Formula & Space group & Case & Method & Result \\
\hline
Cu$_{4}$FeLu$_{8}$Mn$_{3}$O$_{20}$ & No. 6 & - & r²SCAN+U & formation energy -2.83 eV/atom \\
FRb$_{3}$S$_{2}$ & No. 123 & - & r²SCAN+rVV10 & net magnetic moment 0.00 μB/atom \\
Cr2Cu5Ga3 & P21/m & - & r²SCAN & formation energy -0.07 eV/atom \\
BaGe$_{2}$N$_{5}$Nb & No. 19 & - & r²SCAN & volume 16.0 Å³/atom \\
Bi$_{2}$Te$_{5}$V & No. 123 & - & r²SCAN+rVV10 & density 7.42 g/cm³; energy above competing phases 241 meV/atom; cohesive energy 2.95 eV/atom; states at Fermi level 0.37 per eV per atom \\
SrTiInSi2 & P4/nmm & - & r²SCAN & formation energy -0.32 eV/atom \\
CaCoCuTiV & No. 63 & - & r²SCAN & formation energy -0.01 eV/atom \\
O$_{7}$Y$_{2}$Zr$_{2}$ & No. 38 & - & r²SCAN & volume 12.8 Å³/atom \\
BeMn$_{2}$ & No. 140 & (111) surface & r²SCAN & surface energy 2.33 J/m2 \\
AlSe$_{2}$Tl & No. 15 & - & HSE & calculated least direct gap 2.19 eV \\
Nb$_{2}$O$_{5}$Sr & No. 38 & - & r²SCAN & density 5.40 g/cm³; energy above competing phases 41 meV/atom; cohesive energy 6.59 eV/atom; states at Fermi level 0.15 per eV per atom \\
HgMnS2 & I-42d & - & r²SCAN & formation energy -0.66 eV/atom \\
YNi2F7 & Cmc21 & - & the learned potential PET-OMATPES, at its own relaxed structure and not DFT's & volume in a learned potential, at its own relaxed structure 11.33 Å³ per atom; formation energy in a learned potential, at its own relaxed structures -3.036 eV per atom; energy above rivals in a learned potential, at its own relaxed structures 114 meV per atom \\
Co$_{2}$Ga$_{4}$Rh & No. 139 & - & r²SCAN & density 8.58 g/cm³; energy above competing phases 66 meV/atom; cohesive energy 4.05 eV/atom; states at Fermi level 0.37 per eV per atom \\
CdC2Br2 & R-3m & - & r²SCAN+D4 & formation energy -0.61 eV/atom \\
Ca$_{2}$Se$_{4}$Ti & No. 71 & - & r²SCAN & net magnetic moment 0.00 μB/atom \\
Ni$_{2}$O$_{5}$Se & No. 141 & - & r²SCAN+U & density 4.85 g/cm³ \\
BMnTc$_{2}$ & No. 63 & - & r²SCAN & volume 11.8 Å³/atom \\
Ru2Pd3Sb5 & P21/m & - & r²SCAN+rVV10 & density 9.78 g/cm³; energy above competing phases 33 meV/atom; cohesive energy 4.40 eV/atom; states at Fermi level 0.38 per eV per atom \\
OScSr & No. 63 & - & r²SCAN & density 3.11 g/cm³; energy above competing phases 50 meV/atom; cohesive energy 4.98 eV/atom; states at Fermi level 0.34 per eV per atom \\
Ca3RhBi3 & Pnma & - & r²SCAN & formation energy -0.72 eV/atom \\
Ge$_{2}$MoO$_{6}$ & No. 109 & - & r²SCAN+U & largest atomic moment 1.08 μB; magnetisation 0.00 T \\
Ti2MnCo & Fm-3m & - & r²SCAN & density 6.75 g/cm³; energy above competing phases 19 meV/atom; cohesive energy 4.60 eV/atom; states at Fermi level 0.28 per eV per atom \\
B$_{2}$MnOs$_{2}$ & No. 164 & - & r²SCAN & net magnetic moment 0.00 μB/atom \\
Ca$_{2}$Si & No. 225 & carriers: holes & HSE06 with spin-orbit coupling where it matters, at 300 K & density-of-states mass of the holes in HSE06 23.95 mₑ \\
Li2Ca2NdYF12 & C2 & (11-1) surface & r²SCAN & surface energy 0.58 J/m2 \\
Ag$_{2}$CaHfO$_{4}$ & No. 60 & - & r²SCAN & formation energy -2.33 eV/atom \\
O$_{5}$RuSr & No. 2 & - & r²SCAN & largest atomic moment 0.80 μB; magnetisation 0.00 T; lead of parallel spins over the best other order -9 meV per magnetic atom \\
O$_{6}$TiZr$_{2}$ & No. 141 & - & HSE & calculated band gap 3.71 eV \\
Ir$_{2}$AgZn$_{6}$Al & R-3m & - & r²SCAN+rVV10 & volume 13.9 Å³/atom \\
GeMnTi & No. 189 & j: 0.7, double counting: fixed, kelvin: 600 & PBEsol+DMFT at 600 K with J = 0.7 eV and a fixed double counting & magnetic ions' share of the states at the poorer edge of the gap by DMFT, taken as 0 if there is no gap or a wide band sets it 0.00 % \\
Mg & Fm-3m & - & r²SCAN & formation energy 0.02 eV/atom \\